Computed values

C10H16CuIN4Se2 (C2/c)
functional: r²SCAN+rVV10
mean net atomic charge of N from Bader analysis: -1.32 e
mean net atomic charge of H from Bader analysis: 0.09 e
mean net atomic charge of Cu from Bader analysis: 0.34 e
mean net atomic charge of C from Bader analysis: 0.45 e
mean net atomic charge of Se from Bader analysis: -0.16 e
mean net atomic charge of I from Bader analysis: -0.61 e

YZrIr4 (F-43m)
functional: DFT (r2SCAN)
mean net atomic charge of Y from Bader analysis: 1.72 e
mean net atomic charge of Zr from Bader analysis: 1.73 e
mean net atomic charge of Ir from Bader analysis: -0.86 e

La2Ru (Pnma)
functional: DFT (r2SCAN)
mean net atomic charge of La from Bader analysis: 0.94 e
mean net atomic charge of Ru from Bader analysis: -1.89 e

ScRu3B4 (Cmcm)
functional: DFT (r2SCAN)
mean net atomic charge of Sc from Bader analysis: 1.64 e
mean net atomic charge of Ru from Bader analysis: -0.24 e
mean net atomic charge of B from Bader analysis: -0.23 e

TaRh2Pt6 (P42/mnm)
functional: DFT (r2SCAN)
mean net atomic charge of Ta from Bader analysis: 1.85 e
mean net atomic charge of Rh from Bader analysis: 0.00 e
mean net atomic charge of Pt from Bader analysis: -0.31 e

NiFe2V3(PO4)6 (P1)
functional: r²SCAN+U
mean net atomic charge of Ni from Bader analysis: 1.47 e
mean net atomic charge of Fe from Bader analysis: 1.59 e
mean net atomic charge of V from Bader analysis: 2.32 e
mean net atomic charge of P from Bader analysis: 3.90 e
mean net atomic charge of O from Bader analysis: -1.46 e

Ba3MnN4 (Pbca)
functional: DFT (r2SCAN)
mean net atomic charge of Ba from Bader analysis: 1.39 e
mean net atomic charge of Mn from Bader analysis: 1.55 e
mean net atomic charge of N from Bader analysis: -1.43 e

Cs3Pb2I3Br4 (Immm)
functional: r²SCAN+rVV10
mean net atomic charge of Cs from Bader analysis: 0.87 e
mean net atomic charge of Pb from Bader analysis: 1.09 e
mean net atomic charge of I from Bader analysis: -0.64 e
mean net atomic charge of Br from Bader analysis: -0.72 e